DFT results

* bare Pd(111), N atom (in C6H18N3Ti; bonded to 2 C and Ti, and to Pd of the surface; one of 2 alike) of the adsorbed product of the step Ti(NMe2)4 → Ti(NMe2)3* + NMe2*, coverage 0.95 per nm²: r2SCAN+rVV10 (remark: the product may have lower forms) d_N-C 1.46 angstrom, d_N-Ti 2.01 angstrom, N–Pd bond length to the surface 2.23 angstrom, vertical distance above the highest heavy atom of the adsorbate-free surface 2.4 angstrom